{"compound": "step in which adsorbed CCHCHCCCHO and adsorbed O react to give adsorbed CCHCHCCCO and adsorbed OH on Ir(211)", "method": "harmonic transition-state theory on r2SCAN+rVV10//rev-vdW-DF2", "remark": "the same calculation in rev-vdW-DF2 missed its lab check on barriers", "log10 of the forward rate constant in s⁻¹ (200 °C, per site at unit coverages)": -4.4, "log10 of the forward rate constant in s⁻¹ (300 °C, per site at unit coverages)": -1.3, "log10 of the forward rate constant in s⁻¹ (400 °C, per site at unit coverages)": 0.8, "log10 of the backward rate constant in s⁻¹ (300 °C, per site at unit coverages)": -1.2}
{"compound": "BH3 adsorbed at the hydroxylated (001) surface of anatase TiO2, with a terminal OH density of 4.7 nm⁻²", "system": "molecularly adsorbed at 0.78 per nm²", "method": "ωB97M-V//r2SCAN+rVV10", "remark": "not checked against measurements; the real surface's reconstruction is left out; at best metastable, as a reacted form is lower in r2SCAN+rVV10", "adsorption energy (against half a free B2H6 molecule) [eV]": -0.19}
{"compound": "gaseous AsH(tBu)", "system": "name: (tert-butyl)hydridoarsenic", "method": "binary-encounter-Bethe (BEB) theory on Hartree-Fock orbitals with an ωB97M-V threshold", "remark": "not checked against measurements", "peak total electron-impact ionization cross section [Å²]": 15.0, "electron energy at the peak of the ionization cross section [eV]": 68}
{"compound": "wurtzite GaN alloyed with Er at 41.7% of the cation sites", "system": "zero stress, one Ga28Er20N48 special quasirandom structure (SQS)", "method": "r²SCAN", "remark": "the same calculation in r2SCAN+rVV10 missed its lab check", "optical permittivity perpendicular to c": 6.00, "optical permittivity along c": 6.08}
{"compound": "heavily As-doped 4H-SiC (P6_3mc) with 2.08% substitution on the C sublattice (1.0×10²¹ cm⁻³)", "system": "uncharged dopants in a regular array, each on a hexagonal site next to 4 silicon atoms, r2SCAN lattice as before doping, 3m symmetry at the dopant, SOC ignored", "method": "HSE06 on r2SCAN geometries", "remark": "not checked against measurements; another form is close in energy, and other methods may prefer it", "dopant scattering potential for electrons (rms matrix element times cell volume, between states 1.18 Å⁻¹ apart and 0.00 eV from the band edge) [eV Å³]": 73}
{"compound": "2-atom Ag cluster on Ru(0001), with a full layer of H in fcc hollows", "system": "without surface reaction", "method": "GGA-PBEsol", "remark": "the same calculation in r2SCAN+rVV10 missed its lab check", "energy of the heaped or upright form less the flat-lying form [eV]": 0.95}
{"compound": "baddeleyite-type HfO2", "system": "Zr_i diffusion, path: the lowest for long-range travel along one line, charge +2", "method": "GGA-PBEsol", "remark": "a rival form or path lies close; not checked against measurements", "lowest principal value of the saddle's elastic dipole less the ground state's orientation average (positive if it expands the crystal) [eV]": 9.7, "middle principal value of the saddle's elastic dipole less the ground state's orientation average (positive if it expands the crystal) [eV]": 13.3, "highest principal value of the saddle's elastic dipole less the ground state's orientation average (positive if it expands the crystal) [eV]": 15.8}
{"compound": "gaseous TiOBr⁺", "system": "singlet, cation of: bromooxotitanium", "method": "ωB97X-D3(BJ)", "zero-point energy [eV]": 0.114}
{"compound": "non-crystalline In-Zn oxide of metal composition In:Zn = 1:2", "system": "Zn atom (bonded to 4 O at 1.96 to 1.99 Å) (the higher in coupling of 2 such), undefected host, quenched structure no. 1", "method": "r²SCAN", "remark": "such values missed their lab check; a learned potential made the glass", "quadrupole coupling C_Q of ⁶⁷Zn [MHz]": 18.1, "field-gradient asymmetry η": 0.79}
{"compound": "a-In–Ga–Zn–O with cation ratio In:Ga:Zn = 4:2:3", "system": "Ga atom (bonded to 4 O; 3.61 Å from the defect) at interstitial H (charge -1; as H on metal; nearest metals In at 1.8 Å, In at 2.2 Å, Zn at 2.4 Å, In at 2.5 Å and In at 3.1 Å)", "method": "r²SCAN", "remark": "such values missed their lab check; a learned potential made the glass; usually not the lowest form at this charge", "quadrupole coupling C_Q of ⁷¹Ga [MHz]": 15.3, "field-gradient asymmetry η": 0.81}
{"compound": "TaB2", "space_group": "P6/mmm", "system": "H trapped at a vacancy of B, H next to 3 Ta and 4 B", "method": "RPBE on rescaled r2SCAN geometries", "remark": "not checked against measurements; the real crystal is probably full of vacancies, unlike this ideal one", "binding energy of interstitial H to the vacancy (positive if they attract, without zero-point energy) [eV]": 1.52, "binding energy of interstitial H to the vacancy (positive if they attract, with zero-point energy from r2SCAN) [eV]": 1.53}
{"compound": "gas-phase dissociative electron attachment e⁻ + AlCl2(NEtMe) → AlCl(NEtMe)⁻ + Cl", "method": "r2SCAN-D4//ωB97X-D3(BJ)", "remark": "not checked against measurements", "thermochemical threshold energy at 0 K [eV]": 3.44}
{"compound": "amorphous Al2O3/amorphous In3GaZn2O8 heterostructure", "system": "O vacancy with added NH (charge +3; spin moment 1 μB; 1.0 Å into the amorphous In3GaZn2O8 from the interface; nearest its centre are H at 0.5 Å, N at 0.5 Å and O at 1.6 Å) in a stack", "method": "PBEsol on HSE06 geometries", "remark": "atoms' shifts narrowly missed their lab check; one small model of the interface; includes a wider rearrangement of the stack; atoms move off their sites", "initial-state Ga 2p binding-energy shift caused by the defect (one atom 3.1 Å from the defect's centre) [eV]": 0.54, "initial-state O 1s binding-energy shift caused by the defect (one atom 3.1 Å from the defect's centre) [eV]": 0.64, "initial-state O 1s binding-energy shift caused by the defect (one atom 3.2 Å from the defect's centre, the lower in value of 2 sorts there) [eV]": 0.45, "initial-state O 1s binding-energy shift caused by the defect (one atom 3.2 Å from the defect's centre, the higher in value of 2 sorts there) [eV]": 1.84, "initial-state Ga 2p binding-energy shift caused by the defect (one atom 3.4 Å from the defect's centre) [eV]": 0.59, "initial-state Al 2p binding-energy shift caused by the defect (one atom 3.4 Å from the defect's centre) [eV]": 1.09}
{"compound": "bare monoclinic ZrO2(-111) substrate", "system": "ordered monolayer of the carboxylic acid C13H26O2 (R-COOH → RCOO* + H*, R = dodecyl, H* on a surface anion), molecules packed at 4.51 per nm², 2 to a cell", "method": "rev-vdW-DF2", "remark": "this kind of calculation missed its lab check", "monolayer thickness (from the uncoated surface's top atom to the molecules', not counting H) [Å]": 13.2}
{"compound": "sixfold-coordinated site on ScF3(100)", "system": "reaction Sc* + 3 F* + 2 Hacac(g) → Sc vacancy + ScF(acac)2(g) + 2 HF(g) at a top Sc atom (originally bonded to 6 F), surface unit cell of 1.62 nm²", "method": "r2SCAN+rVV10", "remark": "this method missed its lab check on which materials etch; includes a rearrangement of the surface; the vacancy's form may be peculiar to r2SCAN+rVV10", "overall reaction energy per atom removed [eV]": 3.37}
{"compound": "gaseous IrF2Cl", "system": "name: chlorodifluoroiridium", "method": "PBE0-D3(BJ)//ωB97X-D3(BJ)", "remark": "the singlet is spin-contaminated, so the true gap is probably about twice this", "electronic energy of the singlet relative to the triplet [eV]": 0.33}
{"compound": "solid Dy(iPr-guan)3", "system": "molecular crystal in the P-1 structure, primitive cell of 2 formula units", "method": "rev-vdW-DF2", "remark": "this method missed its lab check on differences between like compounds; probably too high, as the crystal has no thermal expansion or disorder", "sublimation entropy at 298 K and 1 bar [J/(mol K)]": 260}
{"compound": "zinc-blende GaAs", "system": "Ti-for-Ga substitution (Ti_Ga), spin magnetic moments of 0 and 1 μB in charge states +1 and 0, respectively", "method": "r2SCAN + one-dimensional multiphonon theory with HSE06 coupling", "remark": "other routes probably dominate; such values missed their lab check badly, and real capture can be far faster", "direct multiphonon capture cross-section at 300 K (electron capture at charge +1) [cm²]": 1.1e-24, "direct multiphonon capture cross-section at 300 K (hole capture at charge 0) [cm²]": 2.4e-21}
{"compound": "near-interface oxygen vacancy in a-ZrO2/a-Al2O3", "system": "site with 3 Al and 1 Zr neighbors in amorphous Al2O3, 2.0 Å away from interface 2", "method": "r²SCAN", "remark": "one site in one model; a metastable level in HSE06; includes a wider rearrangement of the stack; not converged with the cell's size; the same calculation in HSE06 missed its lab check", "transition level above valence band of amorphous ZrO2 (+1/0) [eV]": 2.75}
{"compound": "HfSiO4", "space_group": "I4_1/amd", "system": "In-for-Si substitution (In_Si)", "method": "DD-RSH-CAM", "remark": "the carriers may be the host's own; a charge may not be stable; this method missed its lab check", "transition level above valence band (+3/+2) [eV]": 0.99, "transition level below conduction band (+3/+2) [eV]": 7.87}
{"compound": "subsurface interstitial C under the Rh(100) surface", "system": "1.7 C atoms/nm², most stable site up to 2.15 Å deep", "method": "BEEF-vdW on rescaled rev-vdW-DF2 geometries", "remark": "the same calculation in rev-vdW-DF2 missed its lab check on pure metals", "absorption energy (C taken from gaseous CH4 minus 2 H2, negative if exothermic) [eV]": 2.00, "energy relative to C on the surface [eV]": 1.17}
{"compound": "Ge–Si bond cleavage by aqueous OH⁻ in Ge(OSiH3)2(SiH3)-SiH3 (a cluster model of SiGe beneath its native oxide)", "system": "with 3 extra explicit water molecules and 1 M etchant, via an associative route", "method": "PBE0-D3(BJ)/SMD//B3LYP-D4", "remark": "this method missed its lab check; no saddle was found, so a constrained structure stands in for it", "Gibbs energy of the second transition state relative to the separated reactants (Ge-Si breaks, 25 °C) [kJ/mol]": 74.6}
{"compound": "H interstitial in amorphous In-Ga-Zn-O (In:Ga:Zn = 3:1:2)", "system": "averaged across samples", "method": "HSE06 (relaxed in HSE06)", "remark": "a learned potential made the glass; not checked against measurements; the RPA puts such levels lower in energy", "transition level below conduction band (+1/-1, between each charge's most stable site, counting only the hydride at -1) [eV]": -1.01}
{"compound": "a single Mo adatom on Mo(110) with Sn in a quarter of its top layer", "method": "GGA-PBEsol", "remark": "the same calculation in r2SCAN+rVV10 missed its lab check on metal adatoms; the added element's arrangement is assumed", "adsorption energy from the free atom (negative if bound) [eV]": -5.192}